DFT results

crystal; space group; case; functional; remark; result
MnGeO4; I4_1md; -; r2SCAN+U; -; "ρ 5.70 g/cm3; E_hull (compound itself excluded from the hull) 1 meV/atom"
Hg9(AsO4)4; R3c; -; r2SCAN+rVV10; -; formation energy -0.92 eV per atom
PaMn2GaGe; I4mm; -; r²SCAN; -; calculated energy gap 0.00 eV
ScHfC2N5; P-1; -; HSE06+D3; -; magnetization M 0.00 μB/atom
Er4Fe2NiCuC4; P42/mmc; -; r²SCAN; -; "ρ 8.75 g/cm3; E_hull (compound itself excluded from the hull) 25 meV/atom; density of states at the Fermi energy 0.24 per eV per atom"
CaAl2HfO6; P4/mmm; -; r²SCAN; -; average volume per atom 12.1 A^3/atom
Mo3CrRh11Pt; Amm2; -; r²SCAN; -; "site magnetic moment (max.) 2.66 μB; energy of the lowest non-ferromagnetic order relative to the ferromagnetic state -4 meV per magnetic atom"
Ca4Ga5As; P3m1; -; r²SCAN; -; formation energy -0.77 eV per atom
MoFe3Al6Si2; R-3m; -; r²SCAN; -; "shear modulus 72.3 GPa; Young's modulus 183 GPa"
Th2COTe(001) surface; I-4m2; different surface termination; r²SCAN; may be polar; E_surf 1.47 J/m^2
AgAsSe3; Pbca; -; r2SCAN+rVV10; -; "ρ 5.49 g/cm3; E_hull (compound itself excluded from the hull) 39 meV/atom; cohesive energy 2.95 eV per atom"
Hf2CdB3; P-3m1; -; r²SCAN; -; "shear modulus 93.9 GPa; Young's modulus 236 GPa"
La3ScAs4; R-3m; -; r2SCAN+rVV10; -; "ρ 5.85 g/cm3; E_hull (compound itself excluded from the hull) 44 meV/atom; cohesive energy 5.38 eV per atom; density of states at the Fermi energy 0.06 per eV per atom"
Sc2WO5; P2_1/c; -; r²SCAN; -; average volume per atom 11.0 A^3/atom
Co3Ni; P6_3/mmc; -; r²SCAN; -; formation energy -0.02 eV per atom
MnFe6Ga; P-6m2; -; r²SCAN; -; "site magnetic moment (max.) 3.91 μB; volume magnetization μ_0M 1.22 T; absolute DOS spin polarization at E_F 50 %; energy of the lowest non-ferromagnetic order relative to the ferromagnetic state -30 meV per magnetic atom"